At the r2SCAN+rVV10 level, the band of the bend of OH bonded to Si (mixed with the Si-O stretch of OH bonded to Si; the lower in wavenumber of 2 such; one mode per cell) at the reacting site before the step O-HfCl3* + tBuOH → O-HfCl2(OtBu)* + HCl (earlier: HfCl4 binds at O-H and loses Cl as HCl) on (101) surface of α-cristobalite SiO$_2$ with 4.9 Q³ silanols/nm² (1.6 nm² surface cell) shows a participation of the named motion in the band of 70 %.